DFT results

| Crystal | Space group | Case | Method | Remark | Phonon heat conductivity at a temperature of 200 K [W/m-K] | Phonon heat conductivity at a temperature of 400 K [W/m-K] | Phonon heat conductivity at a temperature of 600 K [W/m-K] |
|---|---|---|---|---|---|---|---|
| 4H-SiC | #186 | F dopant on a C site, 4H polytype, hexagonal (h) C site, charge +1, F relaxed off the site, no free-carrier scattering, 1e20 defects/cm³, averaged over directions | r²SCAN + T-matrix and Boltzmann transport | this method missed its lab check on dopants that give free carriers; the defect's scattering is probably a little low | 266 | 122 | 85.2 |